{"compound": "amorphous HfO2 with 6.7 × 10¹⁴ F atoms/cm²", "system": "reaction F* + Hf(NMe2)4 → NMe2* + HfF(NMe2)3 (Hf(NMe2)4 = tetrakis(dimethylamido)hafnium), 1.19 nm² supercell, gas pressure 10 Pa", "method": "transition-state theory on optB88-vdW//r2SCAN+rVV10", "remark": "r2SCAN+rVV10 missed its lab check on sticking probabilities; crowded by its periodic images; one patch of a glass that a learned potential made; the product can fall back, so it assumes a further step that takes 1 s; the slab has a lower form", "log₁₀ of the net reaction rate per surface site (s⁻¹) at 150 °C, side reactions ignored": -3.5, "log₁₀ of the net reaction rate per surface site (s⁻¹) at 250 °C, side reactions ignored": -0.2, "log₁₀ of the net reaction rate per surface site (s⁻¹) at 350 °C, side reactions ignored": 3.3, "log₁₀ of the net reaction rate per surface site (s⁻¹) at 450 °C, side reactions ignored": 3.9}
{"compound": "H/Ru(0001) (θ = 1 ML, fcc hollows)", "system": "reaction Ru(dmbd)(CO)3 → Ru(dmbd)(CO)2* + CO* (Ru(dmbd)(CO)3 = tricarbonyl(2,3-dimethylbutadiene)ruthenium), 1.01 nm² supercell, gas pressure 10 Pa", "method": "transition-state theory on rev-vdW-DF2//r2SCAN+rVV10", "remark": "this method missed its lab check on sticking probabilities; another reaction may be faster; the product can fall back, so it assumes a further step that takes 1 s; the saddle may be that of another motion; with estimated vibrations", "log₁₀ of the net reaction rate per surface site (s⁻¹) at 150 °C, side reactions ignored": -10.9, "log₁₀ of the net reaction rate per surface site (s⁻¹) at 250 °C, side reactions ignored": -11.1, "log₁₀ of the net reaction rate per surface site (s⁻¹) at 350 °C, side reactions ignored": -11.2, "log₁₀ of the net reaction rate per surface site (s⁻¹) at 450 °C, side reactions ignored": -11.2}
{"compound": "clean W(110)", "system": "reaction [C6H5O]* + MoCl5 → Cl* + [C6H5O]MoCl4* at a full inhibitor layer of phenol (bound by phenol → C6H5O* + ½ H2; 2.7 per nm²), 1.48 nm² supercell, gas pressure 10 Pa", "method": "transition-state theory on optB88-vdW//r2SCAN+rVV10", "remark": "not checked against measurements; with estimated vibrations", "log₁₀ of the net reaction rate per surface site (s⁻¹) at 250 °C, side reactions ignored": 4.1, "log₁₀ of the net reaction rate per surface site (s⁻¹) at 400 °C, side reactions ignored": 4.1, "log₁₀ of the net reaction rate per surface site (s⁻¹) at 550 °C, side reactions ignored": 4.0}
{"compound": "clean (100)-oriented TiN surface", "system": "reaction [C2H2N3]* + Mo(CO)6 → [C2H2N3]Mo(CO)5* + CO at a full inhibitor layer of 1,2,4-triazole (bound by triazole → C2H2N3* + ½ H2; 5.6 per nm²), 1.78 nm² supercell, gas pressure 10 Pa", "method": "transition-state theory on r2SCAN+rVV10", "remark": "not checked against measurements; from a constrained structure, not a true saddle; with estimated vibrations", "log₁₀ of the net reaction rate per surface site (s⁻¹) at 150 °C, side reactions ignored": -8.9, "log₁₀ of the net reaction rate per surface site (s⁻¹) at 250 °C, side reactions ignored": -7.6, "log₁₀ of the net reaction rate per surface site (s⁻¹) at 350 °C, side reactions ignored": -6.6}
{"compound": "amorphous SiO2 with a methylated surface, used as a model of SiOCH, having 2.8 Si-CH3 and 1.4 OH per square nanometer", "system": "reaction PhPO3H2 → C6H6O3P* + H* (by O-H scission, opening one of the surface's Si-O bonds; PhPO3H2 = phenylphosphonic acid), 1.45 nm² supercell, gas pressure 10 Pa", "method": "transition-state theory on optB88-vdW//r2SCAN+rVV10", "remark": "r2SCAN+rVV10 missed its lab check on sticking probabilities; a lower path may exist; one patch of a glass that a learned potential made; the product can fall back, so it assumes a further step that takes 1 s; the slab may have a lower form; with estimated vibrations", "log₁₀ of the net reaction rate per surface site (s⁻¹) at 150 °C, side reactions ignored": -10.6, "log₁₀ of the net reaction rate per surface site (s⁻¹) at 250 °C, side reactions ignored": -9.1, "log₁₀ of the net reaction rate per surface site (s⁻¹) at 350 °C, side reactions ignored": -10.1, "log₁₀ of the net reaction rate per surface site (s⁻¹) at 450 °C, side reactions ignored": -10.9}